Within r²SCAN with HSE06 band edges, Co on Mg's site in CaMg2As2 [P-3m1] is found to have an emission width at 300 K (hole capture at charge -1) of 0.28 eV.
Within r²SCAN with HSE06 band edges, Na vacancy in NaAu(IO3)4 [P1] is found to have an emission width at 300 K (electron capture at charge 0) of 0.63 eV.
Within r²SCAN with HSE06 band edges, Zr_Sc in monoclinic Sc₂O₃ (Wyckoff site 4i, x = 0.14, y = 0, z = 0.49) (remark: further charges may be stable) is found to have an emission width at 300 K (hole capture at charge 0) of 0.46 eV.
Al_Zr in ZrF₄ [P2₁/c] was studied in r²SCAN with HSE06 band edges (remark: further charges may be stable), where its emission width at 300 K (electron capture at charge 0) equals 1.05 eV.
Within r²SCAN+rVV10 with HSE06 band edges, F on S's site in As2SeS2 [P21/c] (site 4e at 0.37 0.63 0.38) (remark: further charges may be stable) is found to have an emission width at 300 K (hole capture at charge -1) of 0.36 eV.
Within r²SCAN with HSE06 band edges, Si_Al in YAP (YAlO₃) is found to have an emission width at 300 K (hole capture at charge -3) of 0.69 eV.
Sn_In in InAlTe₃ [Cc] was studied in r²SCAN+rVV10 with HSE06 band edges, where its emission width at 300 K (hole capture at charge 0) equals 0.29 eV.
Within r²SCAN with HSE06 band edges, Cr_Ga in ordered AgGa₀.₅Al₀.₅S₂ [I-4] is found to have an emission width at 300 K (electron capture at charge +1) of 0.34 eV.
La on Ti's site in rhombohedral BaTiO3 [R3m] was studied in HSE06 (remark: further charges may be stable), where its emission width at 300 K (electron capture at charge 0) equals 0.70 eV.
Cl_S in Ag₂GeS₃ [Cmc2₁] (8b (0.16, 0.2, 0.39)) was studied in r²SCAN with HSE06 band edges (remark: further charges may be stable), where its emission width at 300 K (hole capture at charge -1) equals 0.39 eV.
Within r²SCAN with HSE06 band edges, V_Zn in Zn₂GaO₂N [Cmc2₁] is found to have an emission width at 300 K (hole capture at charge -2) of 0.50 eV.
Within r²SCAN with HSE06 band edges, Bi on Ag's site in AgBi2InS5 [Cmc21] is found to have an emission width at 300 K (hole capture at charge -4) of 0.28 eV.
Wᵢ in rhombohedral YOF [R-3m] was studied in HSE06 (remark: further charges may be stable), where its emission width at 300 K (electron capture at charge +3) equals 0.61 eV.
Within r²SCAN with HSE06 band edges, Ge on P's site in Zn7P10 [Fdd2] (site 16b at 0.05 0.37 0.6) is found to have an emission width at 300 K (electron capture at charge 0) of 0.25 eV.
Co_Mg in BaMgBiF [P4/nmm] was studied in r²SCAN+rVV10 with HSE06 band edges, where its emission width at 300 K (electron capture at charge 0) equals 0.32 eV.
Within r²SCAN with HSE06 band edges, an antimony-on-samarium antisite defect in Sr₂SmSbO₆ [P2₁/c] (remark: further charges may be stable) is found to have an emission width at 300 K (electron capture at charge +1) of 0.63 eV.